Calculated properties

compound	space group	theory	remark	result
Ti5MoSb2	P-4m2	PET-OMat-S (machine-learned potential)	-	G_H 48.99 GPa; aggregate Young's modulus Y (VRH) 130.4 GPa; elastic constant C11 200.9 GPa; elastic constant C12 97.36 GPa; elastic constant C13 80.02 GPa; elastic constant C33 244.9 GPa
Ba4AsBr5	Immm	DFT (PBEsol)	-	G_H 11.40 GPa; aggregate Young's modulus Y (VRH) 29.27 GPa; polycrystalline Poisson's ratio ν (Hill average) 0.284; polycrystalline longitudinal elastic wave velocity v_l 2.939 km s⁻¹; S-wave velocity of the polycrystalline material 1.613 km s⁻¹; θ_D^el 158.1 K
HfSeH2	I4mm	DFT (PBEsol)	-	G_H 67.47 GPa; aggregate Young's modulus Y (VRH) 164.3 GPa; elastic constant C11 255.9 GPa; elastic constant C12 20.76 GPa; elastic constant C13 45.50 GPa
VTlOBr3Cl	P1	DFT-LDA	-	G_H 16.72 GPa; aggregate Young's modulus Y (VRH) 41.80 GPa; polycrystalline Poisson's ratio ν (Hill average) 0.250
BiCaTe3	C2/m	PET-OMAD-S (machine-learned potential)	doubtful: it relaxed to a cell whose proportions differ from the given one's by over 8%	G_H 5.06 GPa; aggregate Young's modulus Y (VRH) 14.21 GPa; polycrystalline Poisson's ratio ν (Hill average) 0.405; polycrystalline longitudinal elastic wave velocity v_l 2.432 km s⁻¹; S-wave velocity of the polycrystalline material 0.973 km s⁻¹; θ_D^el 96.53 K
TiMgSe3	R-3	DFT (PBEsol)	-	G_H 27.34 GPa; aggregate Young's modulus Y (VRH) 71.87 GPa; elastic constant C11 103.1 GPa; elastic constant C12 44.29 GPa; elastic constant C13 46.57 GPa
ordered Ge0.25Si0.75	P-6m2	r2SCAN meta-GGA	-	G_H 66.19 GPa; aggregate Young's modulus Y (VRH) 159.9 GPa; elastic constant C11 191.0 GPa; elastic constant C12 48.78 GPa; elastic constant C13 31.30 GPa
HgBaAsH	P4/nmm	PET-MAD-S 1.6 (machine-learned potential)	-	G_H 16.33 GPa; aggregate Young's modulus Y (VRH) 42.04 GPa; elastic constant C11 72.32 GPa; elastic constant C12 22.41 GPa; elastic constant C13 28.06 GPa; elastic constant C33 29.07 GPa
Pd2SiGe2	Cm	PET-OMat-S (machine-learned potential)	-	G_H 21.13 GPa; aggregate Young's modulus Y (VRH) 59.06 GPa; polycrystalline Poisson's ratio ν (Hill average) 0.398; polycrystalline longitudinal elastic wave velocity v_l 4.194 km s⁻¹; S-wave velocity of the polycrystalline material 1.729 km s⁻¹; θ_D^el 221.7 K
TiMg2GeO6	C2/m	SevenNet-l3i5 (machine-learned potential)	-	G_H 53.08 GPa; aggregate Young's modulus Y (VRH) 142.9 GPa; polycrystalline Poisson's ratio ν (Hill average) 0.346; polycrystalline longitudinal elastic wave velocity v_l 7.061 km s⁻¹; S-wave velocity of the polycrystalline material 3.427 km s⁻¹; θ_D^el 536.8 K
YScB4	Immm	SevenNet-0 (machine-learned potential)	-	G_H 99.13 GPa; aggregate Young's modulus Y (VRH) 249.7 GPa; polycrystalline Poisson's ratio ν (Hill average) 0.259; polycrystalline longitudinal elastic wave velocity v_l 8.321 km s⁻¹; S-wave velocity of the polycrystalline material 4.743 km s⁻¹; θ_D^el 703.1 K
LiAlSi	F-43m	DFT-LDA	-	G_H 56.71 GPa; aggregate Young's modulus Y (VRH) 133.4 GPa; elastic constant C11 134.3 GPa; elastic constant C12 35.66 GPa; elastic constant C44 62.26 GPa; polycrystalline Poisson's ratio ν (Hill average) 0.176
ScNiCuZn	F-43m	PET-OMat-S (machine-learned potential)	-	G_H 27.56 GPa; aggregate Young's modulus Y (VRH) 76.39 GPa; elastic constant C11 161.8 GPa; elastic constant C12 91.97 GPa; elastic constant C13 80.54 GPa; elastic constant C33 174.9 GPa
Al2Zn2MgO6	R3m	SevenNet-l3i5 (machine-learned potential)	-	G_H 52.91 GPa; aggregate Young's modulus Y (VRH) 143.0 GPa; elastic constant C11 231.0 GPa; elastic constant C12 146.8 GPa; elastic constant C13 97.38 GPa; elastic constant C33 300.9 GPa
rocksalt strontium monosulfide	-	DFT-LDA	-	G_H 37.09 GPa; aggregate Young's modulus Y (VRH) 91.89 GPa; elastic constant C11 137.8 GPa; elastic constant C12 19.04 GPa; elastic constant C44 26.80 GPa; maximum zone-centre phonon frequency ω_max of the modelled cell 225.6 1/cm
lutetium digermanate	C2/m	DFT (PBEsol)	-	G_H 51.67 GPa; aggregate Young's modulus Y (VRH) 137.7 GPa; polycrystalline Poisson's ratio ν (Hill average) 0.333; polycrystalline longitudinal elastic wave velocity v_l 5.513 km s⁻¹; S-wave velocity of the polycrystalline material 2.762 km s⁻¹; θ_D^el 387.1 K
AgYSe2	P3m1	PET-MAD-S 1.6+D3(BJ) (machine-learned potential)	-	G_H 13.05 GPa; aggregate Young's modulus Y (VRH) 36.39 GPa; elastic constant C11 90.74 GPa; elastic constant C12 41.78 GPa; elastic constant C13 41.95 GPa; elastic constant C33 82.43 GPa
AgBa2AsO6	I4/m	SevenNet-l3i5 (machine-learned potential)	doubtful: it relaxed to a cell whose proportions differ from the given one's by over 8%	G_H 44.82 GPa; aggregate Young's modulus Y (VRH) 119.1 GPa; polycrystalline Poisson's ratio ν (Hill average) 0.328; polycrystalline longitudinal elastic wave velocity v_l 5.162 km s⁻¹; S-wave velocity of the polycrystalline material 2.611 km s⁻¹; θ_D^el 361.8 K
IrLiRb2Br6	P-3m1	DFT (PBEsol)	-	G_H 4.67 GPa; aggregate Young's modulus Y (VRH) 12.34 GPa; elastic constant C11 27.08 GPa; elastic constant C12 8.63 GPa; elastic constant C13 3.32 GPa
potassium gallium disulfide	I4/mcm	PET-MAD-S 1.6 (machine-learned potential)	-	G_H 21.53 GPa; aggregate Young's modulus Y (VRH) 52.67 GPa; elastic constant C11 56.25 GPa; elastic constant C12 14.73 GPa; elastic constant C13 10.61 GPa; elastic constant C33 111.7 GPa
In3Al2As2Bi3	Imm2	DFT (PBEsol)	-	G_H 20.15 GPa; aggregate Young's modulus Y (VRH) 52.68 GPa; polycrystalline Poisson's ratio ν (Hill average) 0.307; polycrystalline longitudinal elastic wave velocity v_l 3.415 km s⁻¹; S-wave velocity of the polycrystalline material 1.801 km s⁻¹; θ_D^el 190.0 K
NiPdW	Cmcm	PET-OMat-S (machine-learned potential)	-	G_H 83.41 GPa; aggregate Young's modulus Y (VRH) 223.9 GPa; polycrystalline Poisson's ratio ν (Hill average) 0.342; polycrystalline longitudinal elastic wave velocity v_l 4.986 km s⁻¹; S-wave velocity of the polycrystalline material 2.441 km s⁻¹; θ_D^el 340.3 K
Ta2HfVN4	P4mm	MACE-MPA-0 (machine-learned potential)	-	G_H 106.0 GPa; aggregate Young's modulus Y (VRH) 285.6 GPa; elastic constant C11 474.0 GPa; elastic constant C12 290.9 GPa; elastic constant C13 208.6 GPa; elastic constant C33 445.6 GPa
Zn3InSnSe2	R-3m	PET-OMat-S (machine-learned potential)	-	G_H 12.70 GPa; aggregate Young's modulus Y (VRH) 35.11 GPa; elastic constant C11 58.55 GPa; elastic constant C12 40.10 GPa; elastic constant C13 39.57 GPa; elastic constant C33 107.1 GPa
HfZrSnSe6	P312	PET-OMat-S+D3(BJ) (machine-learned potential)	-	G_H 21.79 GPa; aggregate Young's modulus Y (VRH) 54.96 GPa; elastic constant C11 97.89 GPa; elastic constant C12 34.77 GPa; elastic constant C13 15.58 GPa; elastic constant C33 47.02 GPa
LaNi2In2B	P4/mmm	PET-OMat-S (machine-learned potential)	-	G_H 50.99 GPa; aggregate Young's modulus Y (VRH) 130.8 GPa; elastic constant C11 182.5 GPa; elastic constant C12 62.36 GPa; elastic constant C13 67.29 GPa; elastic constant C33 148.0 GPa
Al2BeTe3Se	P1	DFT (PBEsol)	-	G_H 25.11 GPa; aggregate Young's modulus Y (VRH) 62.32 GPa; maximum zone-centre phonon frequency ω_max of the modelled cell 472.2 1/cm; excess enthalpy over a mechanical mixture of I-4 BeAl2Te4 and I-4 BeAl2Se4 13.23 meV/atom; polycrystalline Poisson's ratio ν (Hill average) 0.241; polycrystalline longitudinal elastic wave velocity v_l 3.965 km s⁻¹
CaGa2Se4	Cccm	PET-MAD-S 1.6 (machine-learned potential)	-	G_H 20.40 GPa; aggregate Young's modulus Y (VRH) 51.61 GPa; maximum zone-centre phonon frequency ω_max of the modelled cell 291.7 1/cm; polycrystalline Poisson's ratio ν (Hill average) 0.265; polycrystalline longitudinal elastic wave velocity v_l 3.717 km s⁻¹; S-wave velocity of the polycrystalline material 2.102 km s⁻¹
Al2CuTa	P4/mmm	PET-OMAD-S (machine-learned potential)	-	G_H 74.95 GPa; aggregate Young's modulus Y (VRH) 191.6 GPa; elastic constant C11 222.7 GPa; elastic constant C12 109.7 GPa; elastic constant C13 99.56 GPa; elastic constant C33 234.7 GPa
lithium aluminum disulfide	P-4m2	PET-MAD-S 1.6+D3(BJ) (machine-learned potential)	-	G_H 26.11 GPa; aggregate Young's modulus Y (VRH) 67.36 GPa; elastic constant C11 118.7 GPa; elastic constant C12 13.54 GPa; elastic constant C13 35.94 GPa; elastic constant C33 75.84 GPa
Li3PSe3S	Cm	PET-MAD-S 1.6 (machine-learned potential)	-	G_H 12.99 GPa; aggregate Young's modulus Y (VRH) 34.14 GPa; polycrystalline Poisson's ratio ν (Hill average) 0.314; polycrystalline longitudinal elastic wave velocity v_l 3.980 km s⁻¹; S-wave velocity of the polycrystalline material 2.073 km s⁻¹; θ_D^el 246.4 K
Au3PS4	P-43m	PET-OMAD-S (machine-learned potential)	-	G_H 12.23 GPa; aggregate Young's modulus Y (VRH) 34.92 GPa; elastic constant C11 92.13 GPa; elastic constant C12 75.70 GPa; elastic constant C44 15.96 GPa; polycrystalline Poisson's ratio ν (Hill average) 0.428